Formula  Space group  Case  Theory  Remark  Result
Pd2AgSn2 (10-10)  No. 164  d_slab = 11.8 Å  DFT-PBEsol  -  electronic density of states near the Fermi level (within about 0.2 eV) 0.403 states/eV per atom
La2CoSi (11-20)  No. 160  d_slab = 10.1 Å  DFT (LDA)  -  electronic density of states near the Fermi level (within about 0.2 eV) 0.912 states/eV per atom
Pt5NiCu4  No. 123  -  DFT-r2SCAN  -  electronic density of states near the Fermi level (within about 0.2 eV) 0.763 states/eV per atom; spin polarization near the Fermi level -25.19 %; maximum local spin moment 1.095 μ_B
Y3C (010)  No. 71  d_slab = 7.4 Å  HSE12s  -  electronic density of states near the Fermi level (within about 0.2 eV) 0.665 states/eV per atom
La3GeS2  Immm  -  r2SCAN+rVV10  -  electronic density of states near the Fermi level (within about 0.2 eV) 0.323 states/eV per atom
ThSe  Pm-3m  (110) surface, 15.3 Å film  TASK  -  electronic density of states near the Fermi level (within about 0.2 eV) 0.587 states/eV per atom
TiTa5 (001)  No. 11  d_slab = 16.0 Å  DFT-HSE06  -  electronic density of states near the Fermi level (within about 0.2 eV) 1.088 states/eV per atom
Ti4CrGa3  I4/mmm  (100) surface, 8.5 Å film  DFT-PBEsol  -  electronic density of states near the Fermi level (within about 0.2 eV) 0.946 states/eV per atom
BaCaIrGa  R3m  (11-20) surface, 6.5 Å film  r2SCAN+D3(BJ)-ATM+SOC  -  electronic density of states near the Fermi level (within about 0.2 eV) 0.747 states/eV per atom
Ag3Cu4  No. 139  -  DFT-r2SCAN  -  electronic density of states near the Fermi level (within about 0.2 eV) 0.287 states/eV per atom
Ir2CoZn (110)  No. 99  d_slab = 5.7 Å  BEEF-vdW  -  electronic density of states near the Fermi level (within about 0.2 eV) 1.234 states/eV per atom; spin polarization near the Fermi level -17.12 %; maximum local spin moment 1.555 μ_B
PdAuAg4 (100)  No. 12  d_slab = 17.0 Å  HSE12  -  electronic density of states near the Fermi level (within about 0.2 eV) 0.204 states/eV per atom
ScZrBi  -  slab model of the (001) surface, ≈8-Å-thick layer, indices in the ordered crystal's lattice basis  HSE12s  -  electronic density of states near the Fermi level (within about 0.2 eV) 0.553 states/eV per atom
TiVC  No. 119  -  WC  -  electronic density of states near the Fermi level (within about 0.2 eV) 0.578 states/eV per atom
TaMo (100)  No. 129  d_slab = 8.0 Å  vdW-DF3-opt1  -  electronic density of states near the Fermi level (within about 0.2 eV) 1.009 states/eV per atom
Nb2CSb (11-20)  No. 166  d_slab = 8.2 Å  MS-PBEl  -  electronic density of states near the Fermi level (within about 0.2 eV) 0.743 states/eV per atom
Ba2SrMg (110)  No. 99  d_slab = 6.0 Å  r2SCAN+SOC  -  electronic density of states near the Fermi level (within about 0.2 eV) 1.284 states/eV per atom
PtPdZn4 (100)  No. 12  d_slab = 12.2 Å  DFT-PBEsol  -  electronic density of states near the Fermi level (within about 0.2 eV) 0.268 states/eV per atom
WTi2VC4 (11-20)  No. 160  d_slab = 7.5 Å  DFT-HSE06  -  electronic density of states near the Fermi level (within about 0.2 eV) 0.243 states/eV per atom
Co2PtNi3Al6 (100)  No. 10  d_slab = 18.3 Å  DFT-PBEsol  -  electronic density of states near the Fermi level (within about 0.2 eV) 0.488 states/eV per atom; spin polarization near the Fermi level 0.89 %; maximum local spin moment 0.529 μ_B
RhNiCu2  C2/m  (010) surface, 3.8 Å film  DFT-r2SCAN  -  electronic density of states near the Fermi level (within about 0.2 eV) 0.772 states/eV per atom; spin polarization near the Fermi level -45.20 %; maximum local spin moment 0.943 μ_B
FeCo3Ga2 (101)  No. 123  d_slab = 5.4 Å  DFT-r2SCAN  -  electronic density of states near the Fermi level (within about 0.2 eV) 0.450 states/eV per atom; maximum local spin moment 3.064 μ_B
Hf4MoPd  P4/mmm  (110) surface, 4.7 Å film  r2SCAN+D3(BJ)  doubtful  electronic density of states near the Fermi level (within about 0.2 eV) 0.951 states/eV per atom
B2 HfRu  Pm-3m  (110) surface, 13.6 Å film  DFT-PBEsol  -  electronic density of states near the Fermi level (within about 0.2 eV) 0.537 states/eV per atom
Hf6CN2  No. 162  -  rev-vdW-DF2  -  electronic density of states near the Fermi level (within about 0.2 eV) 0.856 states/eV per atom
Rh3CuZn2  -  (010) film, about 13 Å thick ({110} on the underlying cubic axes), with Ni for the outermost Cu  DFT-PBEsol  -  electronic density of states near the Fermi level (within about 0.2 eV) 1.253 states/eV per atom; spin polarization near the Fermi level -11.57 %; maximum local spin moment 0.588 μ_B
Ru3Co2Cu  Amm2  -  DFT-HSE06  -  electronic density of states near the Fermi level (within about 0.2 eV) 0.544 states/eV per atom; spin polarization near the Fermi level -10.70 %; maximum local spin moment 2.152 μ_B
Sr8Ag  I4/mmm  (001) surface, 8.8 Å film  WC  doubtful  electronic density of states near the Fermi level (within about 0.2 eV) 0.737 states/eV per atom
CoNi5 (110)  No. 123  d_slab = 6.9 Å  DFT (LDA)  -  electronic density of states near the Fermi level (within about 0.2 eV) 1.570 states/eV per atom; spin polarization near the Fermi level -80.26 %; maximum local spin moment 1.802 μ_B
PtAg2Cu4 (11-20)  No. 160  d_slab = 6.8 Å  rev-vdW-DF2  -  electronic density of states near the Fermi level (within about 0.2 eV) 0.423 states/eV per atom
Hf2CrN3 (001)  No. 71  d_slab = 13.8 Å  HSEsol  -  electronic density of states near the Fermi level (within about 0.2 eV) 0.179 states/eV per atom; spin polarization near the Fermi level 15.75 %; maximum local spin moment 2.877 μ_B
Fe4Ni5 (100)  No. 139  d_slab = 7.5 Å  DFT-r2SCAN  -  electronic density of states near the Fermi level (within about 0.2 eV) 0.884 states/eV per atom; spin polarization near the Fermi level -66.96 %; maximum local spin moment 3.236 μ_B